First-principles data

crystal & system & theory & remark & result \\
\hline
the reaction CH3CH2CH2* → CH3CH2CH* + H* on Rh(111) & - & rev-vdW-DF2 & not checked against measurements & reaction energy (each species adsorbed separately) -0.40 eV \\
amorphous SiO$_2$ with 4.1 OH/nm² & reaction O-H* + MoCl5 → O-MoCl4* + HCl at a full inhibitor layer of (3-aminopropyl)triethoxysilane (bound by APTES + H* → SiC7H18NO2* + C2H6O; 1.4 per nm²), lateral cell area: 1.45 nm² & rev-vdW-DF2//r²SCAN+rVV10 & not checked against measurements; one patch of a glass that a learned potential made; the separated products may be too high; the slab has a lower form & reaction energy (from the separated reactants to the separated products) 0.33 eV \\
step with initial state cyclo[CCH(O)CH$_2$CH$_2$CCHCH$_2$CH]* and final state CCHCH$_2$CHCCH$_2$CH$_2$CHO* on Ru (0001) & - & r²SCAN+rVV10//rev-vdW-DF2 & not checked against measurements & reaction energy (each species adsorbed separately) -0.80 eV \\
clean (110) surface of tungsten & reaction HfCl4 → HfCl3* + Cl* at a full inhibitor layer of 1,2-ethanedithiol (bound by ethanedithiol → C2H4* + 2 S* + H2; 2.0 per nm²), less one molecule per cell,, lateral cell area: 1.48 nm² & r²SCAN+rVV10 & not checked against measurements; the inhibitors move aside, over an unknown barrier & reaction energy (from the separated reactants to the adsorbed products) -2.07 eV \\
transfer of one N(CH$_3$)$_2$ ligand from adsorbed Mo(N(CH$_3$)$_2$)2 to the Mo(110) surface (leaving adsorbed Mo(N(CH$_3$)$_2$)) & - & rev-vdW-DF2 & this method puts whole depositions too far uphill & reaction energy (each species adsorbed separately) 0.57 eV \\
MoO$_2$(NH$_3$)Br(ad) → MoO$_2$(HBr)(NH$_2$)(ad) step on the Mo/N termination of β-Mo$_2$N(001) & - & r²SCAN+rVV10//rev-vdW-DF2 & this method puts whole depositions too far uphill & reaction energy (each species adsorbed separately) 1.55 eV \\
a-Si$_3$N$_4$ (F: 4.3 nm⁻², NH: 4.3 nm⁻²) & reaction F* + HfCp(NMe2)3 → NMe2* + Hf(C5H5)F(NMe2)2 (HfCp(NMe2)3 = (cyclopentadienyl)tris(dimethylamido)hafnium), lateral cell area: 1.16 nm² & optB88-vdW//r²SCAN+rVV10 & not checked against measurements; its edge-sharing tetrahedra may be unusually reactive; one patch of a glass that a learned potential made; the product isn't quite the equation's; the slab has a lower form & reaction energy (from the separated reactants to the separated products) -0.66 eV \\
clean (111) surface of copper & reaction MoCl5 → MoCl5* (between the inhibitors) at a full inhibitor layer of butanethiol (bound by BuSH → C4H9S* + ½ H2; 6.1 per nm²), less one molecule per cell,, lateral cell area: 1.48 nm² & r²SCAN+rVV10 & not checked against measurements & reaction energy (from the separated reactants to the adsorbed products) -1.97 eV \\
elementary step CHCHCCHC* → CHCCCHC* + H* over the silicon-terminated (021) facet of C49-phase TiSi$_2$ (axis convention a < c < b) & - & RPBE//rev-vdW-DF2 & not checked against measurements; the surface itself rearranges & reaction energy (each species adsorbed separately) 0.73 eV \\
Al(CH3CH(CH2)CH3)2(ad) + TiI4(ad) → Al(CH3CH(CH2)CH3)2I(ad) + TiI3(ad) on γ-TiAl(110) (Al-terminated) & - & RPBE//rev-vdW-DF2 & this method puts whole depositions too far uphill; may include the slab's own magnetism; an adsorbed state has a lower form, perhaps behind a barrier & reaction energy (each species adsorbed separately) -0.91 eV \\
amorphous Ta$_2$O$_5$ with 4.7 OH/nm² & reaction C5H7O2* + H* → Hacac at a full inhibitor layer of acetylacetone (enol) (bound by Hacac + OH* → C5H7O2* + H2O; 3.1 per nm²), lateral cell area: 1.27 nm² & rev-vdW-DF2//r²SCAN+rVV10 & r2SCAN+rVV10 missed its lab check on layers' densities and losses; one patch of a glass that a learned potential made; other bonds change too; the slab has a lower form & reaction energy (to the separated products) 0.93 eV \\
Mo(OH)* → MoO* + H* on the Si-terminated Mo$_3$Si(110) surface & - & rev-vdW-DF2 & this method puts whole depositions too far uphill & reaction energy (each species adsorbed separately) -0.03 eV \\
reaction Cu(dmap)* → Cu* + dmap* on Al-terminated θ-CuAl2(001) & dmap: 1-dimethylamino-2-propoxide & RPBE//rev-vdW-DF2 & this method puts whole depositions too far uphill; the surface itself rearranges & reaction energy (each species adsorbed separately) -0.05 eV \\
the reaction C2H5* → CH3* + CH2* on Si-terminated NbSi2(10-12) & - & optB88-vdW//rev-vdW-DF2 & not checked against measurements & reaction energy (each species adsorbed separately) -0.14 eV \\
bare TiN(100) & reaction Mo(NtBu)2(NMe2)2 → Mo(NtBu)2(NMe2)* + NMe2* (Mo(NtBu)2(NMe2)2 = bis(tert-butylimido)bis(dimethylamido)molybdenum) at a full inhibitor layer of butanal (bound by butanal → C4H7O* + ½ H2; 5.6 per nm²), less one molecule per cell,, 1.78 nm² cell & r²SCAN+rVV10 & not checked against measurements; a product has no bond to the surface, and might desorb & reaction energy (from the separated reactants to the adsorbed products) 0.19 eV \\
amorphous HfO$_2$ with 6.7 OH/nm² & reaction [C4H10O3Si]H* + HfCp(NMe2)3 → [C4H10O3Si]Hf(C5H5)(NMe2)2* + HNMe2 (HfCp(NMe2)3 = (cyclopentadienyl)tris(dimethylamido)hafnium) at a full inhibitor layer of butyltrihydroxysilane (bound by Si(nBu)(OH)3 + OH* → SiC4H11O3* + H2O; 4.2 per nm²), less one molecule per cell,, lateral cell area: 1.19 nm² & r²SCAN+rVV10 & not checked against measurements; one patch of a glass that a learned potential made; the reference layer relaxed to a lower form & reaction energy (from the separated reactants to the adsorbed products) -1.25 eV \\